Compound; Space group; Functional; Remark; Result
BaMg4Ag; Pmma; r2SCAN; -; "ratio of the second-largest to the largest principal plasma energy 0.86; planar-surface αs 29 %; visible light transmittance of a film 10 nm thick 28 %; −ε1/ε2 at 300 nm 1.35; optical reflectivity at a wavelength of 300 nm 63 %; 300 nm reflectivity contrast between light polarizations 5 points"
Ba3Nb16O23; Cmmm; r2SCAN; -; "ratio of the second-largest to the largest principal plasma energy 0.53; planar-surface αs 60 %; visible light transmittance of a film 10 nm thick 40 %; −ε1/ε2 at 633 nm 0.00; optical reflectivity at a wavelength of 633 nm 42 %; 633 nm reflectivity contrast between light polarizations 12 points"
TiRuO4; Cmmm; r2SCAN; only rough, in a semimetal; ratio of the second-largest to the largest principal plasma energy 0.92
Nb4GaC3; P63/mmc; r²SCAN+rVV10; -; "ratio of the second-largest to the largest principal plasma energy 1; planar-surface αs 44 %; visible light transmittance of a film 200 nm thick 0.00 %; −ε1/ε2 at 555 nm 0.00; optical reflectivity at a wavelength of 555 nm 59 %; 555 nm reflectivity contrast between light polarizations 10 points"
Ti3SiN2; P63/mmc; r2SCAN; -; "ratio of the second-largest to the largest principal plasma energy 1; planar-surface αs 35 %; visible light transmittance of a film 10 nm thick 24 %; −ε1/ε2 at 633 nm 0.62; optical reflectivity at a wavelength of 633 nm 69 %; 633 nm reflectivity contrast between light polarizations 1 points"
ordered Zr0.5Ti0.5Te2; P2/m; r²SCAN+rVV10; -; "ratio of the second-largest to the largest principal plasma energy 0.96; planar-surface αs 57 %; visible light transmittance of a film 10 nm thick 51 %; −ε1/ε2 at 633 nm 0.00; optical reflectivity at a wavelength of 633 nm 38 %; 633 nm reflectivity contrast between light polarizations 13 points"
CaNiIn4; Cmcm; r2SCAN; -; "ratio of the second-largest to the largest principal plasma energy 0.82; planar-surface αs 32 %; visible light transmittance of a film 200 nm thick 0.00 %; −ε1/ε2 at 555 nm 0.51; optical reflectivity at a wavelength of 555 nm 64 %; 555 nm reflectivity contrast between light polarizations 6 points"
Ti4GaC2; Cmcm; r²SCAN+rVV10; -; "ratio of the second-largest to the largest principal plasma energy 0.60; planar-surface αs 49 %; visible light transmittance of a film 10 nm thick 25 %; −ε1/ε2 at 633 nm 0.00; optical reflectivity at a wavelength of 633 nm 46 %; 633 nm reflectivity contrast between light polarizations 5 points"
CoSnGe; F-43m; r2SCAN; -; "ratio of the second-largest to the largest principal plasma energy 1; planar-surface αs 45 %; visible light transmittance of a film 200 nm thick 0.00 %; −ε1/ε2 at 555 nm 0.14; optical reflectivity at a wavelength of 555 nm 61 %; 555 nm reflectivity contrast between light polarizations 0 points"
Cu2MnTe3; P21/m; r2SCAN; -; "ratio of the second-largest to the largest principal plasma energy 0.57; planar-surface αs 60 %; visible light transmittance of a film 10 nm thick 53 %; −ε1/ε2 at 633 nm 0.00; optical reflectivity at a wavelength of 633 nm 29 %; 633 nm reflectivity contrast between light polarizations 12 points"
Zr2SiSb3; P-4m2; r2SCAN; -; "ratio of the second-largest to the largest principal plasma energy 1; planar-surface αs 48 %; visible light transmittance of a film 10 nm thick 14 %; −ε1/ε2 at 633 nm 0.00; optical reflectivity at a wavelength of 633 nm 53 %; 633 nm reflectivity contrast between light polarizations 3 points"
CrTi3Te6; R-3; r2SCAN; -; "ratio of the second-largest to the largest principal plasma energy 1; planar-surface αs 58 %; visible light transmittance of a film 10 nm thick 39 %; −ε1/ε2 at 633 nm 0.00; optical reflectivity at a wavelength of 633 nm 41 %; 633 nm reflectivity contrast between light polarizations 13 points"
ZrNbN2; P4/mmm; r2SCAN; -; "ratio of the second-largest to the largest principal plasma energy 1; planar-surface αs 15 %; visible light transmittance of a film 10 nm thick 48 %; −ε1/ε2 at 633 nm 3.35; optical reflectivity at a wavelength of 633 nm 88 %; 633 nm reflectivity contrast between light polarizations 8 points"
ordered ZrIn0.8Al0.2; P4/mmm; r2SCAN; -; "ratio of the second-largest to the largest principal plasma energy 1; planar-surface αs 47 %; visible light transmittance of a film 10 nm thick 29 %; −ε1/ε2 at 633 nm 0.00; optical reflectivity at a wavelength of 633 nm 48 %; 633 nm reflectivity contrast between light polarizations 1 points"
ErNi2P2; I4/mmm; r²SCAN+rVV10; -; "ratio of the second-largest to the largest principal plasma energy 0.87; planar-surface αs 48 %; visible light transmittance of a film 10 nm thick 34 %; −ε1/ε2 at 633 nm 0.00; optical reflectivity at a wavelength of 633 nm 48 %; 633 nm reflectivity contrast between light polarizations 14 points"
MgIr7; Fm-3m; r2SCAN; -; "ratio of the second-largest to the largest principal plasma energy 1; planar-surface αs 21 %; visible light transmittance of a film 10 nm thick 12 %; −ε1/ε2 at 633 nm 0.73; optical reflectivity at a wavelength of 633 nm 75 %; 633 nm reflectivity contrast between light polarizations 0 points"